Simulation summary

Within r2SCAN+rVV10, Pt2AuBi8 (C2/m) is found to have a permittivity at 633 nm (ε1) of -18 and a permittivity at 633 nm (ε2) of 25. PdRhTe (No. 11) was studied in r²SCAN, where its permittivity at 633 nm (ε1) equals -0.48 and its permittivity at 633 nm (ε2) equals 20. LaAu2Al3 (P6/mmm) was studied in r²SCAN, where its permittivity at 633 nm (ε1) equals -1.9 and its permittivity at 633 nm (ε2) equals 20. Rh₆Al₅Si (No. 71) was studied in r²SCAN, where its permittivity at 633 nm (ε1) equals 0.00 and its permittivity at 633 nm (ε2) equals 12.